First-principles data

Within PET-OMat-S (machine-learned potential), Co3AgCu2 (P3m1) is found to have a lowest Γ-point phonon frequency excluding acoustic modes (imaginary reported as negative) of 51.66 1/cm.

the Ta4WC5 (100) surface (C2/m) (13.5 Å thick film) was studied in DFT-r2SCAN, where its calculated bandgap equals 0.00 eV.

Within PET-OMat-S (machine-learned potential), a neutral Na vacancy in NaSrRu2O6 (Pmc21) (40-atom supercell, elemental reference states) is found to have a formation energy E_f of 2.75 eV.

MgCdIr2Rh2Al2 (P-4m2) was studied in DFT-HSE06, where its calculated bandgap equals 0.00 eV.

The (110) surface of V2MoFe (Fm-3m) (4.1 Å film) was studied in PET-OMat-S (machine-learned potential), where its specific surface energy equals 2.52 J/m².

Within rSCAN, Hf substituting for Bi in rhombohedral BiFeO3 (R3c) (1 in 6) (remark: doubtful) is found to have a total magnetic moment per cell of 0.361 μB and a largest local spin magnetic moment μ_spin of 3.959 μB.

Within v2-sregTM, neutral antisite Zr on the Y sublattice (site 2 of 3) in Y5ZrSb6 (C2/m) (periodic cell with 36 atoms) is found to have a mean density of states in a window of roughly ±0.4 eV centred on E_F of 0.341 states/eV per atom.

Cd incorporated on the Ga sublattice in AuCu2GaTe4 (I-42m) (substituted fraction x = 1/4) was studied in r2SCAN+SOC (remark: doubtful: it includes the strain energy of another functional's geometry), where its substitution energy equals 0.46 eV.